Simulation summary

Crystal  Symmetry  Theory  Result
tetragonal BaSnN₂  I4̄2d, No. 122  DFT-r2SCAN  distance to the convex hull 82 meV per atom; atomisation energy per atom 4.16 eV atom⁻¹; density 6.36 g/cc; formation energy with SOC -0.435 eV atom⁻¹
tetragonal Cs₂TlCu₂F₇  I4/mmm, No. 139  DFT-r2SCAN  volume per atom 16.7 A^3/atom
trigonal CoGeRuO₆  P3̄1c, No. 163  r²SCAN+U  mean Bader effective charge QB of Co 1.57 e; mean Bader effective charge QB of Ge 2.54 e; mean Bader effective charge QB of Ru 2.20 e; mean Bader effective charge QB of O -1.05 e
monoclinic Cu₂HfSeS₂  C2/m, No. 12  DFT-r2SCAN  electron effective mass me* along the b direction 0.39 m0; electron effective mass along an axis tilted 14 degrees from [101] 1.1 m0; electron effective mass at 27° from the c axis 2.5 m0
tetragonal Ca₅As₃F  I4/mcm, No. 140  DFT-r2SCAN  mean Bader effective charge QB of Ca 1.43 e; mean Bader effective charge QB of As -2.08 e; mean Bader effective charge QB of F -0.90 e
rhombohedral MnBO₃  R3̄, No. 148  r²SCAN+U shifted to the HSE06 gap  computed E_onset − Eg 0.05 eV; optical absorption edge at 10 μm⁻¹ (direct transitions only) 1.89 eV; linear absorption coefficient (direct transitions, 589 nm) 61 per μm; theoretical maximum power conversion efficiency of a 0.5 μm thick solar cell from direct absorption 26.0 %
tetragonal TaV₂Ga  P4/mmm, No. 123  DFT-r2SCAN  density of states at the Fermi energy including spin-orbit interaction 0.52 per eV per atom
orthorhombic LaSnGe  Cmcm, No. 63  DFT-r2SCAN  La-site Vzz 1.96 ×10²¹ V/m²; EFG asymmetry parameter η at the La site 0.12; La quadrupolar coupling constant CQ (absolute value) 9.74 MHz; highest La NQR frequency 2.08 MHz; Sn-site Vzz -23.3 ×10²¹ V/m²; EFG asymmetry parameter η at the Sn site 0.32
tetragonal RbBaPaS₄  I4mm, No. 107  r²SCAN+rVV10  conduction-band density-of-states effective mass 6.0 m0; electron effective density of states (Nc) at room temperature 3.7e+20 cm⁻³; energy separation between the two lowest conduction bands 0.00 eV; mh* 0.95 m0; hole DOS mass mdh 1.5 m0; effective valence band density of states (300 K) 4.7e+19 cm⁻³
AuGe13Si17P  P1  DFT-r2SCAN  Fermi-level DOS projected onto Au 5d orbitals (per eV per Au atom) 0.23; Fermi-level DOS projected onto Ge 4s orbitals (per eV per Ge atom) 0.011; Fermi-level DOS projected onto Ge 4p orbitals (per eV per Ge atom) 0.063; Fermi-level DOS projected onto Si 3p orbitals (per eV per Si atom) 0.098; Fermi-level DOS projected onto P 3p orbitals (per eV per P atom) 0.042
orthorhombic ScNb₂Ru₅B₂  Cmmm, No. 65  DFT-r2SCAN  scandium 3d occupation number per atom 1.7; normalized first moment of the occupied Sc 3d projected density of states about EF -2.05 eV; niobium 4d occupation number per atom 4.0; normalized first moment of the occupied Nb 4d projected density of states about EF -2.85 eV; ruthenium 4d occupation number per atom 7.2; normalized first moment of the occupied Ru 4d projected density of states about EF -2.73 eV
tetragonal Sr₂Cu₄InSn₃  P4̄m2, No. 115  DFT-r2SCAN  density of states at the Fermi energy including spin-orbit interaction 0.40 per eV per atom
K3PuCl6  R-3  r²SCAN+rVV10  enthalpy of formation -2.37 eV atom⁻¹
cubic CrRhAl₂  Fm3̄m, No. 225  DFT-r2SCAN  chromium 3d occupation number per atom 5.2; normalized first moment of the occupied Cr 3d projected density of states about EF -2.81 eV; rhodium 4d occupation number per atom 8.5; normalized first moment of the occupied Rh 4d projected density of states about EF -3.65 eV; aluminum 3p occupation number per atom 2.2; normalized first moment of the occupied Al 3p projected density of states about EF -4.45 eV
SrCu2Au4  I4/mmm  DFT-r2SCAN  unscreened Drude plasma frequency ħω_p 5.33 eV; lowest bare plasma energy over all polarisations 4.94 eV; Q_LSP (−ε′/ε″) at 633 nm 0.89; solar absorptivity of the opaque material 34 %; visible light transmittance of a 10 nm film 32 %; spectral width of the indefinite-permittivity range 0.00 eV
monoclinic Pd₄AuBi  C2/m, No. 12  DFT-r2SCAN  ε1 at 633 nm -9.3; imaginary part of the relative permittivity at 633 nm 18